DFT results

Ca2MnO3 (Immm, #71)
functional: r2SCAN
magnetization M: 0.83 Bohr magnetons per atom